Simulation summary

1. aurostibite (AuSb₂): r²SCAN density of states within about 0.4 eV of the Fermi level 0.405 states/eV per atom
2. ordered NbSe₁.₇₅Te₀.₂₅ (P3m1), neutral V_Se (site 2 of 7), 36 atoms/cell: PBE+D3(BJ) (remark: doubtful) density of states within about 0.4 eV of the Fermi level 0.705 states/eV per atom
3. AlAsInSb (R3m), Se_As, 14.3% Se-doped: GGA-PBE density of states within about 0.4 eV of the Fermi level 0.434 states/eV per atom
4. ordered PtS₀.₅Se₁.₅ (P3m1), Br_Se (site 1 of 3), 1 in every 12 substituted: PBE+D3(BJ) density of states within about 0.4 eV of the Fermi level 0.285 states/eV per atom
5. TaSnS2 (P63/mmc), neutral S vacancy, 32-atom cell: GGA-PBE (remark: doubtful) density of states within about 0.4 eV of the Fermi level 0.351 states/eV per atom
6. ReRu₃ (P6₃/mmc), Cd_Re, 1 in every 6 substituted: rev-vdW-DF2 density of states within about 0.4 eV of the Fermi level 0.889 states/eV per atom
7. Li₇Si₄Zn (R3m), close dopant pair: LDA density of states within about 0.4 eV of the Fermi level 0.197 states/eV per atom
8. HfNbO₈Ti₂ (Cmm2), neutral V_Ti (site 2 of 2), 24 atoms/cell: GGA-PBEsol (remark: doubtful) density of states within about 0.4 eV of the Fermi level 0.355 states/eV per atom, spin polarisation near the Fermi level -24.79 %, net spin moment of the cell 1.079 μB, largest spin moment on one atom 0.200 μB